Calculated properties

amorphous Ga-Zn oxide (Ga:Zn = 1:1), O atom (bonded to 2 Ga and 1 Zn at 1.86 to 2.01 Å), defect-free, quenched sample 6 | r2SCAN (remark: such values missed their lab check; a learned potential made the glass) | C_Q(¹⁷O): 4.80 MHz | electric field gradient asymmetry parameter: 0.23
IrF6 adsorbed on Ir(211) precovered with 7.3 CO per nm², 1.09 nm² cell | rev-vdW-DF2 (remark: the layer has a lower arrangement that the search missed) | shortest adsorbate-to-substrate F–Ir bond distance: 2.12 Å | r_max(Ir–F), adsorbate-internal bonds: 2.02 Å
amorphous InGaZnO4 bearing 6.9 OH groups per square nanometer, Zr atom (in C7H11NZr; bonded to N and 5 C, and to 3 O of the surface) of the adsorbed product of the step O-H* + O-Zr(C5H5)(NMe2)2* → (O)2Zr(C5H5)(NMe2)* + HNMe2 (earlier: ZrCp(NMe2)3 binds at O-H and loses NMe2 as HNMe2), θ = 0.86 nm⁻² | HSE06 ΔSCF on r2SCAN+rVV10 geometries (remark: its lab check passed, but had no case like this; one small patch, and a learned potential made the glass; the surface is metastable, as it has a lower form; its calibration, in a metal, may not carry over; the product may have lower forms; less sure for a transition metal in a compound) | Zr 3d5/2 core ionization energy (relative to the vacuum level of the surface with no adsorbate, calibrated using one experimental peak): 186.27 eV
dissociation of Ta(CH3)3(NH2)Cl2* into Ta(CH3)3(NH)Cl2* and H* on N-terminated ε-TaN(10-11) | RPBE//rev-vdW-DF2 (remark: this method puts whole depositions too far uphill; a bond is so stretched that an adsorbate may be little more than its pieces; a pose with a barely broken bond is lower) | ΔE of reaction with adsorbates at infinite separation: -1.05 eV
Si(110) surface with all other sites capped by H, band of the antisymmetric Sn-Cl stretch of Cl bonded to Sn (2 modes per cell) at the reacting site after the step SnCl4(g) → SnCl3* + Cl* (at two bonded surface atoms (bare Si and bare Si)), simulation cell of 1.3 nm² | rev-vdW-DF2 (remark: the product may have lower forms) | ω_harm (intensity-weighted mean): 333 1/cm
cubic magnesium oxide (MgO) (Fm-3m, cubic), Fe_Mg, charge +2, spin 2, about D4h symmetry, nucleus: Mg with 6 O at 2.06 to 2.14 Å, 3.01 Å from the atom with the most spin, mean of 4 alike | r2SCAN on HSE06 geometries (remark: the isotropic part lacks core polarization) | isotropic HFCC of magnesium-25: -0.35 MHz | b(²⁵Mg) = (A∥ − a)/2: -0.19 MHz
elementary step SiH3CH3* → CH3* + SiH3* on CoSi(100) (Co/Si termination) precovered with 2.6 acetylacetonate per nm², 1.56 nm² cell, acac: acetylacetonate | r2SCAN+rVV10//rev-vdW-DF2 (remark: not checked against measurements; the slab's lower magnetic state isn't used) | ΔE of reaction with adsorbates at infinite separation: 0.55 eV
gaseous Sn(SH)2, name: bis(sulfanyl)tin | binary-encounter-Bethe (BEB) theory on G0W0 levels//ωB97X-D3(BJ) (remark: not checked against measurements) | electron-impact ionisation rate coefficient for Maxwellian electrons at kT = 2 eV: 7.6e-16 m³/s | electron-impact ionisation rate coefficient for Maxwellian electrons at kT = 3 eV: 5.2e-15 m³/s | electron-impact ionisation rate coefficient for Maxwellian electrons at kT = 5 eV: 2.8e-14 m³/s | electron-impact ionisation rate coefficient for Maxwellian electrons at kT = 10 eV: 1.2e-13 m³/s
rhombohedral perovskite LaAlO3, H_i-Ca_La pair, most stable geometry for each charge state | HSE06 (remark: rough, as the host's stress is far from linear; the pair may not be bound; it may have changed its form; not checked against measurements) | thermodynamic transition level (0/-2) relative to the valence band maximum, uniaxial stress along [100] giving -1% strain, energetically preferred orientation: 4.499 eV | thermodynamic transition level (0/-2) relative to the valence band maximum, uniaxial stress along [100] giving +1% strain, energetically preferred orientation: 4.510 eV
amorphous Ga-Zn oxide (Ga:Zn = 1:5), Zn atom (bonded to 3 O; 2.81 Å from the defect) at an O vacancy holding two H (charge 0; as two H on metals; the missing O was bonded to 1 Ga and 3 Zn; nearest metals Zn at 1.6 Å, Ga at 2.0 Å, Zn at 2.2 Å, Zn at 2.3 Å and Ga at 3.3 Å) | LAK on r2SCAN geometries (remark: such values missed their lab check; a learned potential made the glass) | ⁶⁷Zn quadrupolar coupling constant C_Q: 59.7 MHz
elementary step CH3OH* → CH3O* + H* on CO-covered Ru(0001) with 5.9 preadsorbed CO per nm², A = 1.02 nm² | harmonic transition-state theory on RPBE//rev-vdW-DF2 (remark: any barrier to entering the layer is left out) | log₁₀ of the reaction probability per gas-surface collision at 300 °C, without blocking by the layer: -11.6
reaction AlH3(N(CH3)3)* → AlH3* + N(CH3)3* on Al-terminated Al3Ti(110) precovered with 15.0 F per nm², A = 1.4 nm² | harmonic transition-state theory on optB88-vdW//rev-vdW-DF2 (remark: the same calculation in rev-vdW-DF2 missed its lab check on clean surfaces' barriers; the surface itself rearranges; counts from the reactant's rearranged layer; may include a further rebuilding of the surface; may be too fast, as any rise to the separated fragments isn't counted) | log₁₀ of the reaction probability per gas-surface collision at 300 °C, without blocking by the layer: -8.0
hydroxylated hexagonal La2O3(0001) at a coverage of 10.0 OH per nm², band of the umbrella of CH3 bonded to Si (3 modes per cell) at the reacting site after the step O-H* + SiMe3(NMe2) → O-SiMe3* + HNMe2, simulation cell of 1.2 nm² | r2SCAN+rVV10 (remark: not checked against measurements; one of several forms of this termination; the product may have lower forms) | out-of-plane IR intensity per cell: 18 km/mol
the reaction CH3C(C)(CH3)NH2* → CH3C(C)CH3* + NH2* on W(110) | optB88-vdW//rev-vdW-DF2 (remark: the same calculation in rev-vdW-DF2 missed its lab check) | activation energy from the adsorbed reactant: 0.82 eV
(101) face of α-cristobalite (SiO2) bearing 4.9 single silanols (≡Si–OH) per square nanometre, reaction O-Mg(C5H5)* + H2 → O-MgH* + CpH (co-reactant's ligand exchange; following O-H* + MgCp2 → O-Mg(C5H5)* + CpH; the grafted Mg is bonded to one O and one OH of the surface), simulation cell of area 1.63 nm² | RPBE//r2SCAN+rVV10 (remark: r2SCAN+rVV10 missed its lab check on barriers) | Ea (from the adsorbed state): 0.96 eV | barrier height measured from the separated reactants: 1.13 eV | reverse activation energy relative to the adsorbed products: 0.40 eV | maximum rise in energy from any state to a later one on the full reaction and desorption profile: 1.13 eV
monoclinic yttrium aluminum nitride (YAl3N4) (Cm, monoclinic), Be_Y, ordered compound, μi set to the pure elements | r2SCAN with HSE06 band edges (remark: not checked against measurements) | formation energy with the Fermi level at midgap: 0.91 eV | equilibrium charge state for a mid-gap Fermi level: -1 e
gaseous Ru(vtms)(CO)3⁺, doublet, cation of: tricarbonyl(vinyltrimethylsilane)ruthenium | ωB97X-D3(BJ) | minimum center–ligand bond length r(Ru–C): 1.934 Å | longest centre–ligand distance r_max(Ru–C): 2.395 Å | min ∠C-Ru-C: 89 ° | widest angle at ruthenium between two Ru–C bonds: 176 ° | smallest C-Ru-vtms angle: 90 degrees | largest C-Ru-vtms angle: 176 degrees
the reaction CHC(O)CHCC* + O* → CCCHC(C)O* + OH* on Rh(100) | r2SCAN+rVV10//rev-vdW-DF2 (remark: not checked against measurements) | ΔE of reaction with adsorbates at infinite separation: 0.02 eV
YAG (Y3Al5O12) (Ia-3d), Ir on Y's site | HSE06 | ZPL position for electron capture by a center of charge +1: 3.49 eV | reorganisation energy λ for electron capture by a centre of charge +1: 1.53 eV | average vibrational quantum for electron capture by a centre of charge +1: 70 meV | classical barrier for nonradiative electron capture in the +1 charge state: 0.62 eV | vertical emission energy for radiative electron capture by the +1 state: 1.95 eV | 300 K emission peak width (FWHM) for capture of a CBM electron by the +1 charge state: 0.83 eV
the gas-phase ligand exchange HfCl4 + BBr3 → HfBrCl3 + BBr2Cl | transition-state theory with Eckart tunneling on ωB97M-V//ωB97X-D3(BJ) (remark: not checked against measurements) | common logarithm of the high-pressure limiting rate coefficient in cm³ molecule⁻¹ s⁻¹ at 100 °C: -16.0 | common logarithm of the high-pressure limiting rate coefficient in cm³ molecule⁻¹ s⁻¹ at 200 °C: -15.8 | common logarithm of the high-pressure limiting rate coefficient in cm³ molecule⁻¹ s⁻¹ at 300 °C: -15.6 | common logarithm of the high-pressure limiting rate coefficient in cm³ molecule⁻¹ s⁻¹ at 400 °C: -15.5
(Gd, Ta) co-doped anatase TiO2 (1 Gd_Ti + 1 Ta_Ti in 16 f.u.), minimum-energy configuration among those examined, symmetry P1, at zero applied stress, ideal anatase axes ordered a ≤ b | r2SCAN+rVV10 (remark: not checked against measurements; the cell is polar, so this may be a frozen ferroelectric's response; includes local shifts around the defects) | ionic contribution to the polarization based on formal charges: 3.0 μC/cm²
substitutional P_Al at the coincidence boundary between Al3Sc (111) and Si-terminated 3C-SiC (111), 1 solute per 1.16 nm², 4:13 surface unit cell match, twist angle 13.9°, SiC strain 4.1% and 4.1% | r2SCAN (remark: this method missed its lab check; an idealized interface, with no sites tried inside the SiC; the conductor would break within itself first; includes a transfer of charge that parted faces wouldn't have) | Δ(2γ_int) per solute atom in the Rice-Wang model, solute on the SiC fracture surface (negative = embrittling): 0.19 eV | shift in the work of separation per unit interface area due to segregation, for cleavage leaving the solute on SiC: 0.03 J m⁻²
the gas-phase reaction Zr(nPr)(OMe)3 → Zr(OMe)3 + nPr | a collision-limit estimate on r2SCAN-D4//PBE0-D3(BJ) (remark: not checked against measurements) | log10 of the upper limit to the high-pressure-limit rate constant (s⁻¹) at 400 °C: 0.3
stepped Nb(110) surface with a single Rh adatom at a close-packed step | RPBE (remark: the same calculation in r2SCAN+rVV10 missed its lab check on metal adatoms; the slab's magnetism may be an artefact) | E_ads(step foot) relative to the gas-phase atom (negative = exothermic): -6.056 eV
monoclinic ZrO2, Mn_Zr, charge 0, spin 3/2, about C1 symmetry, nucleus: Mn with 6 O at 1.84 to 2.16 Å, part of the defect and with the most spin | r2SCAN on HSE06 geometries (remark: transition-metal guests' couplings missed their lab check; the orbital term is left out, and may be large) | ⁵⁵Mn Fermi contact parameter: -109 MHz | ⁵⁵Mn anisotropic hyperfine coupling b (A∥ = a + 2b): 4.52 MHz
cubic titanium nitride (TiN) (Fm-3m, cubic), Sn_Ti | r2SCAN | Sn Bader charge: 2.22 e | magnetic moment on the Sn atom: 0 Bohr magnetons | defect relaxation volume: 6.7 Å³ | minimum Sn-N distance: 2.14 Å
amorphous gallium-zinc oxide (1:2 Ga:Zn), Zn atom (bonded to 4 O at 1.88 to 2.10 Å) (the higher in coupling of 2 such), quenched sample no. 7, free of defects | HSE06 on r2SCAN geometries (remark: such values missed their lab check; a learned potential made the glass) | ⁶⁷Zn quadrupolar coupling constant C_Q: 32.1 MHz
Ce-doped InGaZnO4 (R3m, 11.1% of In sites substituted, 1.4×10²¹ cm⁻³), Ga and Zn ordered into separate layers, periodic impurities in the neutral charge state, lattice vectors from r2SCAN before doping, SOC off | r2SCAN (remark: not checked against measurements; dopant states pin the Fermi level, so the carrier count is an estimate) | εF − εc: 0.729 eV
bilayer of GaSe-type GaInS2 (S-In-Ga-S from the bottom) on SnS2 with its upper layer shifted 7/12 of the cell's long diagonal from AbC CbbC stacking, sites lettered bottom to top, anions in capitals, strained to a common lattice, AbC AccA at 1/3 | r2SCAN+rVV10 (remark: not checked against measurements) | energy relative to AbC AccA stacking: 13.52 meV per unit cell | interlayer separation measured between the facing planes of atoms: 3.166 Å | out-of-plane potential difference (top minus bottom, in vacuum): 427.3 mV
zinc-blende SiC, Va_Si-P_Si pair, most stable geometry for each charge state | r2SCAN (remark: the spin is unsure; not checked against measurements) | acceptor level (−/0) above Ev: 1.54 eV | pressure coefficient of ε(0/-1) − EV: 1 meV/GPa | pressure coefficient of the energy separation from the (0/-1) level up to the CBM: -3 meV/GPa
one chlorine atom introduced into the amorphous Ru70Ta30 structure, in one cell, at the most stable site, with nearby atoms Ru 2.30, Ru 2.35, Ru 2.41, Ta 2.51, Ta 2.59, Ru 2.74, Ta 3.00, Ta 3.06 Å away, without zero-point energy | r2SCAN (remark: not checked against measurements; a most stable site has a host atom moved to another place, and a lower one may have been missed; a learned potential made the glass) | solution energy Es per dissolved atom at the energetically preferred site, from Cl2 gas: 1.46 eV
gaseous MgH(tBu), name: (tert-butyl)hydridomagnesium | G0W0@ωB97X-D3(BJ)//ωB97X-D3(BJ) | IE of occupied level 1, numbered from the top with degenerate levels merged: 8.1 eV